{"formula": "Ru vacancy in amorphous Ru₅₀Zr₅₀", "case": "site average", "xc": "r²SCAN", "remark": "not checked against measurements; a learned potential made the glass; sites were chosen for an easy hop of the host's atom", "barrier for a neighbouring Ru atom to hop in [eV]": 1.00}